Simulation summary

Q: What does PBEsol ΔSCF on r²SCAN+rVV10 geometries give for a surface Ir atom (bonded to 9 Ir, and to Ti and I of the adsorbate; 0.1 Å above the adsorbate-free surface's top heavy atom; one of 3 alike) beside intact adsorbed TiI4 on clean Ir(111) (θ = 0.98 nm⁻²) (remark: its lab check passed, but had no case like this; partly dissociated, with a bond stretched by over 18%; at best metastable, as a reacted form is lower)?
A: The core-level Ir 4f7/2 binding energy (from the Fermi level, calibrated to one measured line) is 60.50 eV and the core-level Ir 4f7/2 binding-energy shift (relative to the substrate's own line) is -0.31 eV.